Ti3NbC2N2 (space group R-3m), pressurized to 6 GPa by WC → density of states within about 0.2 eV of the Fermi energy 0.365 states/eV per atom
Fe-Ga-Tl compound Fe6GaTl (space group P4/mmm), ε_biax = +1.5% in the (001) plane, all other strains zero by HSE06 → density of states within about 0.2 eV of the Fermi energy 0.417 states/eV per atom, spin polarisation near the Fermi level -40.06 %, highest spin magnetic moment among all atomic sites 3.020 μB
chromium titanium niobium nitride CrTi2NbN4 (space group R3m) by TASK → density of states within about 0.2 eV of the Fermi energy 0.389 states/eV per atom, spin polarisation near the Fermi level 16.56 %, highest spin magnetic moment among all atomic sites 2.997 μB
V-Ag compound VAg3 (space group Pm-3m) by PBEsol → density of states within about 0.2 eV of the Fermi energy 0.707 states/eV per atom, mean magnitude of the group velocity on the Fermi surface 3.557 10⁵ m/s, spin polarisation near the Fermi level 30.94 %, highest spin magnetic moment among all atomic sites 2.467 μB
calcium aluminum gallium nitride Ca2AlGaN2 (space group P4mm), at the lattice parameters of Ca2InGaN2 by PBEsol (remark: doubtful: the k-mesh, or the interpolation on it, may be too coarse) → density of states within about 0.2 eV of the Fermi energy 0.146 states/eV per atom
V3In2 (space group R-3m), at 2 GPa by AM05 → density of states within about 0.2 eV of the Fermi energy 0.887 states/eV per atom
tin tungsten selenide SnWSe4 (space group P2/m) by LDA → density of states within about 0.2 eV of the Fermi energy 0.399 states/eV per atom
cobalt(II) oxide (space group P42/mmc) by r²SCAN (remark: doubtful) → density of states within about 0.2 eV of the Fermi energy 0.961 states/eV per atom, mean magnitude of the group velocity on the Fermi surface 1.797 10⁵ m/s, spin polarisation near the Fermi level -69.54 %, highest spin magnetic moment among all atomic sites 0.242 μB [experimental value: CoO (NaCl type): ordered moment = 3.8 μB (for Co, low temperature, type 2 structure, moment 11.5 deg from [001], neutron diffraction)]
CrNi2Al (space group Fm-3m) by LDA (VWN) → density of states within about 0.2 eV of the Fermi energy 0.969 states/eV per atom, mean magnitude of the group velocity on the Fermi surface 2.112 10⁵ m/s, spin polarisation near the Fermi level 13.58 %, highest spin magnetic moment among all atomic sites 2.315 μB
Ag-Au compound Ag5Au3 (space group P2/m) by r²SCAN → density of states within about 0.2 eV of the Fermi energy 0.245 states/eV per atom, Hill-averaged shear modulus GH 29.34 GPa, Young's modulus (Voigt–Reuss–Hill average) 81.39 GPa, Poisson's ratio (Voigt–Reuss–Hill average) 0.387, isotropic aggregate VP 3.433 km s⁻¹, aggregate shear-wave velocity VS 1.474 km s⁻¹
magnesium lanthanum arsenide Mg2LaAs2 (space group P-3m1) by HSE06 → density of states within about 0.2 eV of the Fermi energy 0.286 states/eV per atom
alpha-molybdenum diboride (space group P6/mmm), -0.5% [1-100] uniaxial strain by HISS → density of states within about 0.2 eV of the Fermi energy 0.390 states/eV per atom, mean magnitude of the group velocity on the Fermi surface 8.025 10⁵ m/s, strain-induced change in total energy 0.395 meV per atom, uniaxial tensile stress (negative in compression) -2.760 GPa
indium sulfide In3S4 (space group Cmmm), -3% [010] uniaxial strain by LDA+SOC → density of states within about 0.2 eV of the Fermi energy 0.139 states/eV per atom
Co-Pt-Cu-Al compound CoPtCuAl3 (space group Pmm2) by WC → density of states within about 0.2 eV of the Fermi energy 0.879 states/eV per atom, spin polarisation near the Fermi level -60.04 %, highest spin magnetic moment among all atomic sites 1.330 μB
V4CrMn (space group P4/mmm), +1.2% biaxial strain in the (100) plane by r²SCAN → density of states within about 0.2 eV of the Fermi energy 0.822 states/eV per atom, average in-plane stress (σxx + σyy)/2 (tensile > 0) 5.130 GPa
Sc-Ni-Ag compound Sc3Ni2Ag (space group P4/mmm), ε_biax = +2.4% in the (100) plane, all other strains zero by r²SCAN → density of states within about 0.2 eV of the Fermi energy 0.712 states/eV per atom, strain-induced change in total energy 12.55 meV per atom, average in-plane stress (σxx + σyy)/2 (tensile > 0) 4.911 GPa
Ni-Pt-Al compound Ni2PtAl3 (space group P3m1), (10-10) biaxial strain, ε = -0.5% by rVV10 → density of states within about 0.2 eV of the Fermi energy 0.526 states/eV per atom, strain-induced change in total energy 0.472 meV per atom, average in-plane stress (σxx + σyy)/2 (tensile > 0) -1.152 GPa
scandium iridium cobalt germanide ScIrCoGe (space group F-43m), at the lattice parameters of ScIrCoSn by PBEsol+SOC → density of states within about 0.2 eV of the Fermi energy 0.382 states/eV per atom, highest spin magnetic moment among all atomic sites 1.073 μB, maximum absolute local orbital moment 0.017 μB
Hf-Mn-Co compound Hf2MnCo3 (space group R-3m) by WC → density of states within about 0.2 eV of the Fermi energy 1.129 states/eV per atom, spin polarisation near the Fermi level 8.04 %, highest spin magnetic moment among all atomic sites 1.796 μB
γ-molybdenum monocarbide by r²SCAN → density of states within about 0.2 eV of the Fermi energy 0.196 states/eV per atom, mean magnitude of the group velocity on the Fermi surface 5.823 10⁵ m/s, Hill-averaged shear modulus GH 251.3 GPa, Young's modulus (Voigt–Reuss–Hill average) 612.8 GPa, C11 642.1 GPa, C12 226.5 GPa
tetragonal rutile vanadium dioxide, +1.5% [110] uniaxial strain by PBEsol → density of states within about 0.2 eV of the Fermi energy 0.519 states/eV per atom, spin polarisation near the Fermi level 79.02 %, highest spin magnetic moment among all atomic sites 1.021 μB, strain-induced change in total energy 2.965 meV per atom, uniaxial tensile stress (negative in compression) 6.766 GPa
terbium platinum arsenide TbPtAs (space group F-43m) by LDA (VWN) → density of states within about 0.2 eV of the Fermi energy 3.433 states/eV per atom, mean magnitude of the group velocity on the Fermi surface 0.282 10⁵ m/s, spin polarisation near the Fermi level -98.82 %, highest spin magnetic moment among all atomic sites 5.923 μB
Ta-Ru-Co compound Ta2Ru5Co (space group P4/mmm), (100) biaxial strain, ε = +1.5% by PBEsol → density of states within about 0.2 eV of the Fermi energy 1.151 states/eV per atom, strain-induced change in total energy 7.119 meV per atom, average in-plane stress (σxx + σyy)/2 (tensile > 0) 5.373 GPa
Ba-Ir-Cu-Ga compound Ba2IrCuGa4 (space group Amm2) by r²SCAN → density of states within about 0.2 eV of the Fermi energy 0.503 states/eV per atom
cobalt (space group Pm-3n) by LDA → density of states within about 0.2 eV of the Fermi energy 1.191 states/eV per atom, spin polarisation near the Fermi level -72.57 %, highest spin magnetic moment among all atomic sites 1.660 μB [experimental value: Co (P63/mmc): ordered moment = 1.72 μB (for Co, 0 K, neutron diffraction)]
cobalt iridium rhodium silicide Co4IrRhSi2 (space group P-4m2) by HSE06 (remark: doubtful: it relaxed to a cell whose proportions differ from the given one's by over 8%) → density of states within about 0.2 eV of the Fermi energy 0.291 states/eV per atom, spin polarisation near the Fermi level -1.05 %, highest spin magnetic moment among all atomic sites 1.972 μB
Mn-Pd-Ni compound Mn4Pd3Ni (space group I4/mmm) by r²SCAN → density of states within about 0.2 eV of the Fermi energy 0.317 states/eV per atom, spin polarisation near the Fermi level -7.74 %, highest spin magnetic moment among all atomic sites 4.139 μB, mL (most magnetic element) 0.011 μB
Ni-Cu-Al compound Ni2CuAl4 (space group C2/m) by MS-B86bl → density of states within about 0.2 eV of the Fermi energy 0.337 states/eV per atom
D0a TaNi3, uniaxial [100] strain of +2%, laterally clamped by mBEEF → density of states within about 0.2 eV of the Fermi energy 0.604 states/eV per atom
Mn-Co-Pd-Ni compound MnCo2PdNi4 (space group Pmmm) by WC → density of states within about 0.2 eV of the Fermi energy 1.449 states/eV per atom, spin polarisation near the Fermi level -38.34 %, highest spin magnetic moment among all atomic sites 2.782 μB
Hf-Nb-Tl compound Hf2NbTl (space group Cmcm) by r²SCAN → density of states within about 0.2 eV of the Fermi energy 0.841 states/eV per atom, Hill-averaged shear modulus GH 46.93 GPa, Young's modulus (Voigt–Reuss–Hill average) 124.7 GPa, Poisson's ratio (Voigt–Reuss–Hill average) 0.329, isotropic aggregate VP 3.755 km s⁻¹, aggregate shear-wave velocity VS 1.896 km s⁻¹
Al2RuCu2 (space group I4/mmm) by r²SCAN → density of states within about 0.2 eV of the Fermi energy 0.261 states/eV per atom